First-principles data

| Compound | Symmetry | Case | Theory | Remark | Result | observed |
|---|---|---|---|---|---|---|
| Tl4SnSe3 | I4/mcm | - | PBE | - | heat of formation -0.35 eV atom⁻¹ | - |
| CaPdF4 | I4/mcm | spin-paired calculation | r2SCAN+rVV10 | - | calculated density 4.66 g/cm^3; cohesion energy 4.55 eV atom⁻¹ | CaPdF4 (KBrF4 type, I4/mcm): density 4.59 g/cm³ (pycnometry) |
| Fe2Hf3Ta2O13 | P1 | - | PBE | - | total magnetic moment per atom 0.00 μB/atom | - |
| Zr3Ni3Bi4 | I-43d | spin-paired calculation | PBE | - | calculated density 10.38 g/cm^3; cohesion energy 4.64 eV atom⁻¹ | - |
| Ti4Ni4Be2Si5 | I4/mmm | - | r2SCAN | the magnetic order is undecided | largest site-resolved magnetic moment 0.14 μ_B; magnetisation μ_0M 0.06 T; unsigned degree of spin polarisation at E_F 8 %; ferromagnetic stabilization energy relative to the lowest competing magnetic order 2 meV per magnetic atom | - |
| natisite-type lithium vanadyl silicate | - | - | PBE | - | total magnetic moment per atom 0.00 μB/atom | - |
| trirutile Cr2WO6 | - | - | r2SCAN+rVV10 | - | heat of formation -2.44 eV atom⁻¹ | - |
| CsPbCo2O6 | P312 | - | r2SCAN+rVV10 | - | heat of formation -1.25 eV atom⁻¹ | - |
| HgCd(SCN)4 | I-4 | - | r2SCAN | - | volume per atom 20.4 Å3/atom | - |
| LuY3H6 | F-43m | - | r2SCAN | - | volume per atom 13.7 Å3/atom | - |
| NaCuS | P63/mmc | gap: HSE06, wavelength: 589, thickness: 500 | an independent-particle absorption spectrum (r2SCAN, shifted to HSE06's gap) | - | calculated absorption onset offset E_onset − E_g 0.01 eV; variation of the optical absorption onset with polarisation 2.66 eV; absorption coefficient at 589 nm 5.19 per μm; photovoltaic efficiency limit for an absorber thickness of 500 nm 31.0 %; refractive index at 589 nm 2.51; birefringence at 589 nm 0.482 | - |
| corundum-type In2O3 | R-3c | - | DD-r2SCANH with spin-orbit coupling | - | DD-r²SCANH direct–fundamental gap difference E_g,dir − E_g 0.00 eV | - |
| Ir2CdB2 | Fddd | - | PBE | - | total magnetic moment per atom 0.00 μB/atom | - |
| NiPtTe2 | R3m | - | r2SCAN | - | modulus of rigidity 20 GPa; Young's modulus 52 GPa | - |
| RhBeB | F-43m | - | r2SCAN | - | calculated density 6.26 g/cm^3; cohesion energy 4.98 eV atom⁻¹; N(E_F) 0.31 per eV per atom | - |
| TlCa2AsTe4 | Cm | - | r2SCAN | - | calculated density 5.57 g/cm^3; signed distance to the hull of all other phases (positive above) 28 meV/atom; cohesion energy 3.28 eV atom⁻¹ | - |